Simulation summary

rock-salt SnSe in Fm-3m, (001) surface, 14.9 Å film; PW91 (remark: doubtful: it includes the strain energy of another functional's geometry); surface energy 0.17 J/m²
KLiHfN2 in Pmm2, neutral Hf vacancy, 30-atom cell, from the pure elements; DFT (PBE); formation energy 10.11 eV
CrAlB3 in Cm, (010) surface, 7.3 Å film; DFT-LDA (remark: doubtful); density of states within about 0.2 eV of the Fermi level 0.430 states/eV per atom
silver chromium sulfide AgCrS2 in No. 160, (11-20) facet, 3.5 Å slab; vdW-DF-cx; work function 4.89 eV
tin germanide SnGe7 in No. 215, neutral germanium vacancy (next to 4 Ge), supercell size: 32 atoms; DFT (PBE); density of states within about 0.4 eV of the Fermi level 0.236 states/eV per atom
SrCaC2As4 in No. 47, sodium-for-strontium substitution, on 1 of 4 sublattice sites; DFT-LDA; substitution energy 1.73 eV
WZ GaAs(10-10) surface, 6.9 Å slab; DFT (PBEsol); electron affinity 3.93 eV; vs lab value: GaAs (cubic, F-43m): electron affinity = 4.07 eV
silver aluminum sulfide AgAlS2 in No. 156, (11-20) facet, 5.2 Å slab; DFT (PBEsol); electron affinity 4.65 eV
intermetallic AgAl(11-20) surface in No. 187, 5.8 Å slab; DFT (PBEsol); work function 4.10 eV
HfTiGe2Si2 in No. 22; MACE-MPA-0 (machine-learned potential) (remark: without LO-TO splitting); highest zone-center phonon 298 cm⁻¹
intermetallic Mn3Zn2Al(1 1 0) surface in No. 123, 7.8 Å slab; AM05; work function 3.91 eV
sodium bismuth oxide Na3BiO4 in No. 121, (1 0 0) facet, 10.5 Å slab; DFT (r2SCAN); ionization energy 6.11 eV
zinc mercury sulfide Zn3HgS4 in No. 215; DFT (PBEsol); energy of mixing from HgS and ZnS in the F-43m structure 16.88 meV/atom
intermetallic MnFe5(1 0 0) surface in No. 12, 6.8 Å slab; DFT (PBEsol); work function 4.34 eV
HfSnO4 in Cmmm, (010) surface, 13.8 Å film; HSE06@PBE; computed band gap 3.51 eV
NdB4C2 in No. 123; DFT-LDA; lattice constant a 4.119 Å; lattice constant c 3.657 Å; density 5.662 g/cm³; mean distance to the nearest neighbour 1.740 Å; mean distance from Nd to its 24 nearest neighbours 2.913 Å
Nb2CTe in Imm2, (100) surface, 6.4 Å film; DFT (PBE); density of states within about 0.2 eV of the Fermi level 0.540 states/eV per atom
intermetallic Rb4Au7Sn2 in No. 166; DFT (PBE); computed band gap 0.00 eV
Co2NiSi6 in I4/mmm, (100) surface, 7.5 Å film; DFT (r2SCAN); density of states at the Fermi level 0.544 states/eV per atom
MoAsF in No. 160, atomically thin sheet, 3 monolayers; LAK (remark: doubtful); electron affinity 5.02 eV
InGaTe2 in Pm, sheet, 1 layer; PBE+D3(BJ); cleavage energy 0.31 J/m²
CoZnO3 in R-3, neutral Co-on-Zn antisite, 40-atom cell; DFT (PBE); computed gap between filled and empty levels 0.000 eV
WGeSi(1 0 0) surface in No. 107, 8.2 Å slab; DFT (PBE); surface energy 2.22 J/m²
FePO3 in R3m; DFT-LDA; computed widest gap near the Fermi level 0.895 eV; computed gap between filled and empty levels 0.895 eV
Hf2ZrS3Se3, neutral zirconium-on-hafnium antisite defect (next to 5 S and 1 Se) in a sheet, supercell size: 27 atoms; hybrid DFT (HSE06); ionization energy 6.26 eV
PbCdSSe in R3m; HSE06@PBE; computed band gap 1.18 eV
palladium sulfide Pd4S in No. 114, (1 0 0) facet, 10.4 Å slab; DFT (PBE); density of states within about 0.2 eV of the Fermi level 0.870 states/eV per atom
barium silicide BaSi2 in No. 191, (11-20) facet, 12.3 Å slab; DFT (PBEsol); surface energy 0.49 J/m²
Cd3SSe2 in No. 8; vdW-DF; computed widest gap near the Fermi level 0.958 eV; computed gap between filled and empty levels 0.958 eV
diaspore (HAlO2) in No. 62, (0 1 0) facet, 5.7 Å slab; MACE-MPA-0 (machine-learned potential); surface energy 1.28 J/m²; vs lab value: HAlO2 (boehmite, Cmcm): mean surface energy = 0.5 J/m²
AlOCl in No. 59, atomically thin sheet, 2 monolayers; PBE+D3(BJ); cleavage energy 0.24 J/m²
La2Pd2ZnSn in Pc, neutral La-on-Zn antisite, 24-atom cell, from the pure elements; PET-MAD-S 1.6 (machine-learned potential) (remark: doubtful: it relaxed to a cell whose proportions differ from the given one's by over 8%); formation energy 1.25 eV